Simulation summary

wurtzite GaN, Zn_Ga–Li_Ga pair, charge -1, spin 1, about Cs symmetry, nucleus: Ga with 4 N at 1.92 to 1.96 Å, 4.78 Å from the atom with the most spin, mean of 2 alike by HSE06 (remark: the isotropic part lacks core polarization) => A_iso(⁶⁹Ga) -50.6 MHz, axial hyperfine coupling constant b of ⁶⁹Ga (with A∥ = a + 2b) -0.54 MHz
monoclinic Ga₂O₃, Hᵢ–Be_Ga pair, charge +1, spin 1/2, on the Ga site with 4 O at a mean 1.84 Å, about C1 symmetry, nucleus: Ga with 6 O at 1.91 to 2.11 Å, 2.11 Å from the atom with the most spin by PBEsol on HSE06 geometries (remark: the isotropic part lacks core polarization) => A_iso(⁶⁹Ga) -34.9 MHz, axial hyperfine coupling constant b of ⁶⁹Ga (with A∥ = a + 2b) -0.49 MHz